{"formula": "zinc telluride", "sg": "P63/mmc", "measured": "ZnTe (F-43m): formation enthalpy -28.1 kcal/mol, or -0.609 eV/atom (298 K)", "xc": "AM05", "energy of formation [eV/atom]": -0.13}
{"formula": "InSiS3", "sg": "P-31m", "case": "+1% uniaxial strain along [1-100]", "xc": "rev-vdW-DF2", "energy relative to the unstrained cell [meV/atom]": 0.655, "uniaxial stress, positive in tension [GPa]": 0.981}
{"formula": "C6H8N10O10", "sg": "P-1", "case": "-0.8% biaxial strain in the (010) plane", "xc": "r2SCAN+D3(BJ)", "energy relative to the unstrained cell [meV/atom]": 0.154, "mean in-plane stress, positive in tension [GPa]": -0.323}
{"formula": "TiIr", "sg": "Pm-3m", "xc": "vdW-DF-cx", "density of states within about 0.2 eV of the Fermi level [states/eV per atom]": 1.542, "mean Fermi velocity [10⁵ m/s]": 3.453}
{"formula": "Ag2LiNbSe4", "sg": "P-42m", "xc": "r2SCAN", "lowest optical phonon at the zone centre (negative if imaginary) [cm⁻¹]": 46.99}
{"formula": "C10H14O4Pt", "sg": "P-1", "case": "at 6 GPa", "xc": "MVS", "mean electron mass [m_e]": 1.77}
{"formula": "NiPt3", "sg": "P63/mmc", "case": "at 8 GPa", "xc": "PBEsol", "lattice constant a [Å]": 5.324, "lattice constant c [Å]": 4.446, "density [g/cm³]": 19.59, "mean distance to the nearest neighbour [Å]": 2.642, "mean distance from the Pt site to its 12 nearest neighbours [Å]": 2.684}
{"formula": "NiRu5W2", "sg": "Amm2", "xc": "PBEsol", "bulk modulus [GPa]": 330}
{"formula": "In2Ga4AlAs7", "sg": "R3m", "xc": "vdW-DF-cx", "remark": "doubtful: it includes the strain energy of another functional's geometry", "energy of formation [eV/atom]": -0.29}
{"formula": "indium monobismuthide", "sg": "P4/nmm", "case": "+1.5% biaxial strain in the (100) plane", "xc": "MACE-MPA-0 (machine-learned potential)", "energy relative to the unstrained cell [meV/atom]": 1.183, "mean in-plane stress, positive in tension [GPa]": 0.398}
{"formula": "As2Hg4Sr", "sg": "R-3m", "xc": "r2SCAN", "energy of formation [eV/atom]": -0.20}
{"formula": "sulfur(IV) oxide", "sg": "Aea2", "xc": "GLLB-SC", "hole mass (harmonic mean over directions) [m_e]": 2.368}
{"formula": "NbNi2V3", "sg": "P4/mmm", "xc": "SevenNet-l3i5 (machine-learned potential)", "elastic constant C44 [GPa]": 51.35, "Poisson's ratio (Hill average)": 0.407}
{"formula": "GaSnO3", "sg": "P-31m", "xc": "DD-r2SCANH", "calculated smallest direct gap [eV]": 3.742}
{"formula": "C2H6Cl5SeTa", "sg": "Cmc21", "case": "at 2 GPa", "xc": "HSE06+D3", "calculated smallest direct gap [eV]": 3.190, "hole mass (harmonic mean over directions) [m_e]": 3.761}
{"formula": "CoGeSi", "sg": "Pnma", "case": "-2% uniaxial strain along [010]", "xc": "PBEsol", "calculated band gap [eV]": 0.00}
{"formula": "CrWPt6", "sg": "P-6m2", "xc": "MACE-MPA-0 (machine-learned potential)", "bulk modulus [GPa]": 255}
{"formula": "W5Te8", "sg": "C2/m", "xc": "r2SCAN", "lattice constant a [Å]": 12.53, "lattice constant b [Å]": 7.775, "lattice constant c [Å]": 8.913, "density [g/cm³]": 10.27, "mean distance to the nearest neighbour [Å]": 2.683, "β of the conventional cell [°]": 133.8}
{"formula": "ScTiNi", "sg": "P-62m", "xc": "PBEsol", "energy of formation [eV/atom]": -0.33}
{"formula": "BaHfNb2O8", "sg": "P-3m1", "xc": "optPBE-vdW", "mean electron mass [m_e]": 1.02}
{"formula": "AlGa6PSb6", "sg": "Imm2", "xc": "PET-OMAD-S (machine-learned potential)", "remark": "without LO-TO splitting", "top optical phonon [cm-1]": 353}
{"formula": "TaWHf2C4", "sg": "C2/m", "xc": "PET-OMat-S (machine-learned potential)", "volume [Å³/atom]": 11.6}
{"formula": "Mg6Te5Se", "sg": "C2/m", "case": "-1.2% uniaxial strain along [010]", "xc": "TPSSh", "calculated band gap [eV]": 1.20}
{"formula": "GeHfMg2O6", "sg": "R3", "case": "R3 order with 54% unlike pairs", "xc": "PBEsol", "energy of formation [eV/atom]": -2.73}